Within r2SCAN, MgRu2P (space group Cmcm) is found to have a formation energy of -0.51 eV per atom.
Within r2SCAN, ScZr2Co3 (space group P-3m1) is found to have a formation energy of -0.34 eV per atom.
Within r2SCAN, Sc<sub>4</sub>P<sub>3</sub>S (space group Pm-3m) is found to have a formation energy of -1.85 eV per atom.
Within r2SCAN, NbCoPt<sub>2</sub> (space group P4/mmm) is found to have a formation energy of -0.47 eV per atom.